Task: estimate the optB88-vdW//rev-vdW-DF2 result for SiH3SiH2 adsorbed on Ru(0001) precovered with 3.1 Me-amd per nm² (1.59 nm² cell, Me-amd: N,N'-dimethylacetamidinate) (remark: the same calculation in rev-vdW-DF2 missed its lab check on clean surfaces; an adsorbate has partly split; an adsorbed state may be short-lived; the clean surface's cell may differ in width).
Answer: change in adsorption energy relative to the clean surface (positive = weaker binding) 1.45 eV

Q: What does rev-vdW-DF2 give for CH3O adsorbed on the Rh(111) surface with 1.3 preadsorbed acetylacetonate ligands per nm² (1.57 nm² cell, acac: acetylacetonate) (remark: this method missed its lab check on clean surfaces; the clean surface's cell may differ in width)?
A: The change in adsorption energy relative to the clean surface (positive = weaker binding) is -0.02 eV.